formula & symmetry & system & functional & remark & result \\
\hline
Sn$_{3}$In$_{3}$Y$_{10}$ & P-62m & neutral yttrium vacancy defect (Vac$_\text{Y}$) (next to 3 In, 3 Sn and 2 Y), calculated in a cell of 32 atoms & PBEsol & - & density of states N(E) averaged over approximately E$_{F}$ ± 0.4 eV 1.027 states/eV per atom \\
TiHf$_{2}$Si$_{2}$ & P4/mbm & - & r2SCAN & - & density of states N(E) averaged over approximately E$_{F}$ ± 0.4 eV 0.722 states/eV per atom; Hill-averaged shear modulus G$_{H}$ 110.3 GPa; Hill-averaged Young's modulus 267.2 GPa; c$_{11}$ 302.3 GPa; c$_{12}$ 69.65 GPa; c$_{13}$ 101.8 GPa \\
TiTl$_{2}$LiCl$_{6}$ & R-3 & - & LDA & - & density of states N(E) averaged over approximately E$_{F}$ ± 0.4 eV 0.406 states/eV per atom; electron spin polarization in an energy window around E$_{F}$ 95.13 %; largest on-site spin moment 0.930 μB \\
V$_{2}$Ta$_{4}$C$_{3}$ & P3m1 & - & PBEsol & - & density of states N(E) averaged over approximately E$_{F}$ ± 0.4 eV 0.430 states/eV per atom \\
Cr & Pm-3n & Hf substituting for Cr (14-fold site), 1 in 32 & r2SCAN+SOC & - & density of states N(E) averaged over approximately E$_{F}$ ± 0.4 eV 0.733 states/eV per atom \\
AuRhFe$_{2}$ & P4/mmm & - & TM & - & density of states N(E) averaged over approximately E$_{F}$ ± 0.4 eV 0.747 states/eV per atom; electron spin polarization in an energy window around E$_{F}$ -36.91 %; largest on-site spin moment 2.944 μB \\
In$_{5}$PdZr & P4/mmm & nickel replacing palladium (Ni$_\text{Pd}$), Ni doping level: 16.7% & PBEsol & - & density of states N(E) averaged over approximately E$_{F}$ ± 0.4 eV 0.489 states/eV per atom \\
Pd$_{6}$Sr$_{2}$BSi & R-3m & barium replacing strontium (Ba$_\text{Sr}$), 1 out of 8 & r2SCAN+SOC & - & density of states N(E) averaged over approximately E$_{F}$ ± 0.4 eV 0.396 states/eV per atom \\
VTi$_{2}$ZrN$_{4}$ & F222 & neutral titanium vacancy defect (Va$_\text{Ti}$) (site 1 of 2), calculated in a cell of 32 atoms & HSE06 & - & density of states N(E) averaged over approximately E$_{F}$ ± 0.4 eV 0.166 states/eV per atom; total magnetic moment per cell 0.013 μB; largest on-site spin moment 1.936 μB \\
Nb$_{4}$Ta$_{4}$CN$_{3}$ & P3m1 & neutral carbon interstitial (C$_\text{i}$), calculated in a cell of 48 atoms & HSE12s & - & density of states N(E) averaged over approximately E$_{F}$ ± 0.4 eV 0.366 states/eV per atom \\
IrSe$_{2}$ & Pnma & indium replacing iridium (In$_\text{Ir}$) (site 2 of 2), 1 out of 16 & PBEsol & doubtful: the average over energy may be far from the value at the Fermi level itself, and can even change the other way & density of states N(E) averaged over approximately E$_{F}$ ± 0.4 eV 0.190 states/eV per atom \\
Pd2In3 & P-3m1 & Y substituting for Pd, 1 in 18 & HISS & - & density of states N(E) averaged over approximately E$_{F}$ ± 0.4 eV 0.238 states/eV per atom \\
B11 AuTi & - & sodium replacing titanium (Na$_\text{Ti}$), 1 out of 16 & HSE06 & - & density of states N(E) averaged over approximately E$_{F}$ ± 0.4 eV 0.478 states/eV per atom \\
B2 MnPd & Pm-3m & Nb substituting for Pd, 1 in 16 & AM05 & - & density of states N(E) averaged over approximately E$_{F}$ ± 0.4 eV 0.713 states/eV per atom; electron spin polarization in an energy window around E$_{F}$ 0.43 %; total magnetic moment per cell 1.713 μB; largest on-site spin moment 3.843 μB \\
MoN & P31c & Hf substituting for Mo (site 1 of 2), 1 in 24 & AM05 & - & density of states N(E) averaged over approximately E$_{F}$ ± 0.4 eV 0.407 states/eV per atom \\
SnCo$_{2}$Ge & P2$_{1}$/c & - & HSE06 & - & density of states N(E) averaged over approximately E$_{F}$ ± 0.4 eV 0.440 states/eV per atom \\
Bi$_{2}$AuPd$_{3}$Sb$_{6}$ & R-3 & neutral antisite gold on the bismuth sublattice (Au$_\text{Bi}$), calculated in a cell of 48 atoms & r2SCAN & - & density of states N(E) averaged over approximately E$_{F}$ ± 0.4 eV 0.391 states/eV per atom \\
InAgBa$_{4}$ & P4/mmm & lead replacing silver (Pb$_\text{Ag}$), 1 out of 4 & HSE06 & - & density of states N(E) averaged over approximately E$_{F}$ ± 0.4 eV 0.784 states/eV per atom \\
NbTaC & P3m1 & neutral carbon vacancy defect (Vac$_\text{C}$), calculated in a cell of 27 atoms & HSE06 & - & density of states N(E) averaged over approximately E$_{F}$ ± 0.4 eV 0.294 states/eV per atom \\
CuAgCo$_{2}$ & I4/mmm & nickel replacing copper (Ni$_\text{Cu}$), 1 out of 9 & BEEF-vdW & - & density of states N(E) averaged over approximately E$_{F}$ ± 0.4 eV 1.094 states/eV per atom; electron spin polarization in an energy window around E$_{F}$ -73.99 %; total magnetic moment per cell 30.8 μB; largest on-site spin moment 1.726 μB \\
In$_{2}$CuNiPd & P3m1 & silver replacing palladium (Ag$_\text{Pd}$) (next to 4 Cu, 4 In and 3 Ni), Ag doping level: 16.7% & mBEEF & - & density of states N(E) averaged over approximately E$_{F}$ ± 0.4 eV 0.464 states/eV per atom \\
TlAuSe & C2/m & Cl substituting for Se, 1 in 12 & HSE06 & doubtful: the average over energy may be far from the value at the Fermi level itself, and can even change the other way & density of states N(E) averaged over approximately E$_{F}$ ± 0.4 eV 0.100 states/eV per atom \\
MgLiLa$_{3}$Sr & I4/mmm & - & mBEEF & - & density of states N(E) averaged over approximately E$_{F}$ ± 0.4 eV 1.334 states/eV per atom \\
Ag$_{8}$LaTe$_{6}$ & R-3 & gold replacing silver (Au$_\text{Ag}$) (7-fold site), 1 out of 16 & mBEEF & - & density of states N(E) averaged over approximately E$_{F}$ ± 0.4 eV 0.396 states/eV per atom \\
PtSTe & C2/m & - & SOGGA11 & - & density of states N(E) averaged over approximately E$_{F}$ ± 0.4 eV 0.331 states/eV per atom \\
MoW$_{6}$Ta & P4/mmm & neutral antisite tungsten on the molybdenum sublattice (W$_\text{Mo}$), calculated in a cell of 32 atoms & HSE06 & - & density of states N(E) averaged over approximately E$_{F}$ ± 0.4 eV 0.301 states/eV per atom \\
Ir$_{6}$YGe$_{3}$Si & P-6m2 & neutral germanium vacancy defect (Vac$_\text{Ge}$), calculated in a cell of 33 atoms & HSE06 & - & density of states N(E) averaged over approximately E$_{F}$ ± 0.4 eV 0.329 states/eV per atom \\
AlAuNiZr & P-6m2 & lithium replacing nickel (Li$_\text{Ni}$), 1 out of 8 & PBEsol & - & density of states N(E) averaged over approximately E$_{F}$ ± 0.4 eV 0.477 states/eV per atom \\
Mo$_{2}$WNb & P4/mmm & neutral interstitial hydrogen atom (H$_\text{i}$), calculated in a cell of 32 atoms & r2SCAN & - & density of states N(E) averaged over approximately E$_{F}$ ± 0.4 eV 0.451 states/eV per atom \\
SnPt$_{3}$La & P4mm & neutral lanthanum interstitial (La$_\text{i}$), calculated in a cell of 30 atoms & HSE06 & - & density of states N(E) averaged over approximately E$_{F}$ ± 0.4 eV 0.384 states/eV per atom \\
Co3Si & I4/mcm & Ga substituting for Si, 1 in 8 & PBEsol & - & density of states N(E) averaged over approximately E$_{F}$ ± 0.4 eV 1.297 states/eV per atom; electron spin polarization in an energy window around E$_{F}$ -36.95 %; total magnetic moment per cell 19.33 μB; largest on-site spin moment 0.997 μB \\
Sn$_{3}$ZnAg$_{4}$Sr$_{2}$ & P-4m2 & neutral silver vacancy defect (Vac$_\text{Ag}$) (site 2 of 3), calculated in a cell of 30 atoms & HSE06 & - & density of states N(E) averaged over approximately E$_{F}$ ± 0.4 eV 0.404 states/eV per atom \\